Computed values

crystal, symmetry, method, W–neighbour distance averaged over the 6 closest atoms [Å]
orthorhombic Ir3WO8, "Immm, orthorhombic", DFT (r2SCAN), 1.953